Computed values

| crystal | case | method | remark | result |
|---|---|---|---|---|
| fluorinated silicate glass (SiOF) containing 7 at.% F (Si36F8O68 cell) | reaction Si-O + NH3 → Si-NH2 + H-O of one molecule with one Si-O bond, at one 1.63 Å bond picked for a low transition state and for a low product, with the attacked Si bonded to 4 O, and the leaving O to 2 Si at an angle of 123° to the bond, at the transition state | r2SCAN+rVV10 | the glass is a bond-switching model | ν_imag (rest of the glass frozen) 64 cm^-1; Si–O distance (attacked atom to leaving atom) 2.53 angstrom; Si···N separation of the attacked centre and the guest molecule's N 1.82 angstrom; N(molecule)–H(transferred) distance 1.09 angstrom; distance between the leaving O and the transferred H 1.51 angstrom |
| non-crystalline In-Ga oxide of metal composition In:Ga = 3:1 | Ga atom (bonded to 4 O; to 5 O without the defect; 2.25 Å from the defect) at an O vacancy holding one H (charge +1; as H on metal; the missing O was bonded to 2 In and 2 Ga; nearest metals Ga at 2.0 Å, In at 2.1 Å, Ga at 2.3 Å, In at 2.7 Å and Ga at 3.3 Å) | r2SCAN meta-GGA | not checked against measurements; a learned potential made the glass; without the cell's charged background, about 0.2 eV higher per unit of positive charge; with the core hole its sign may differ | Ga 1s XPS binding energy shift (initial-state approximation) referenced to the mean of all Ga sites in the defect-free film 0.28 eV; initial-state ΔBE(Ga 1s) vs. the same atom without the defect 0.37 eV |
| the gas-phase dissociative ionization e⁻ + P(OEt)2 → P(OEt) + OEt⁺ (rearranged) + 2 e⁻ | - | r2SCAN-D4//ωB97X-D3(BJ) | not checked against measurements | thermodynamic threshold energy at 0 K 9.80 eV |
| H2S on hydroxylated monoclinic HfO2(-111) with 2.3 terminal and 2.3 bridging OH per nm² | molecular adsorbate, areal density 0.76 nm⁻² | ωB97M-V//r2SCAN+rVV10 | not checked against measurements | electronic adsorption energy ΔE_ads, exothermic negative -0.89 eV |